First-principles data

According to PBEsol+D3, RbSrSb in P63/mmc has an E_f of -0.80 eV atom⁻¹. According to r2SCAN, InBP2 in P-4m2 has an E_f of -0.02 eV atom⁻¹. At the BEEF-vdW level, Sc2SeTe2 in R3m (remark: doubtful: it includes the strain energy of another functional's geometry) shows an E_f of -1.32 eV atom⁻¹. According to PET-OMat-S (machine-learned potential), Mg2Cd4Se4TeS in Cm has an E_f of -0.79 eV atom⁻¹. At the SevenNet-0 (machine-learned potential) level, TaNbS4 in P1 (remark: doubtful: it includes the strain energy of another functional's geometry) shows an E_f of -1.03 eV atom⁻¹. According to MACE-MPA-0 (machine-learned potential), RhCo5Ir3 in Imm2 has an E_f of 0.05 eV atom⁻¹. According to r2SCAN, Fr2Pt2Br3Cl3 in R-3m has an E_f of -1.08 eV atom⁻¹. According to r2SCAN, YCoC in P42/mmc has an E_f of -0.41 eV atom⁻¹. At the r2SCAN level, Au4Ag4Cd in I4/mmm shows an E_f of -0.11 eV atom⁻¹. According to PBEsol, Ti4Ni in I4/m has an E_f of -0.15 eV atom⁻¹. According to BEEF-vdW, BaNi2Sb2 in I4/mmm has an E_f of -0.53 eV atom⁻¹. According to PBEsol, InAl3N3As in P3m1 has an E_f of -0.60 eV atom⁻¹. According to r2SCAN, HfNbC2 in P4/mmm has an E_f of -0.95 eV atom⁻¹. According to rVV10, C3H5ClN2O in P21/c has an E_f of -0.27 eV atom⁻¹. At the PET-OMat-S+D3(BJ) (machine-learned potential) level, CdGa2SiAs4 in I-42m shows an E_f of -0.17 eV atom⁻¹. At the SOGGA level, Cu2MoCl6 in R-3 (remark: doubtful: it includes the strain energy of another functional's geometry) shows an E_f of -0.66 eV atom⁻¹.